{"compound": "Cl diffusion along the coincidence interface of Ir(111) with two sheets of graphene", "system": "commensurate 13:16 surface cells, θ = 13.9°, ε(graphene) = -0.5%, -0.5%", "method": "r2SCAN+rVV10", "remark": "the same calculation in r2SCAN missed its lab check; an idealized interface", "diffusion barrier of the Cl_IrV_Ir pair along [-101] [eV]": 2.12, "diffusion barrier of the Cl_IrV_Ir pair along [1-21] [eV]": 2.12, "Cl interstitial(cy) migration barrier along [-101] [eV]": 0.65, "Cl interstitial(cy) migration barrier along [1-21] [eV]": 0.65}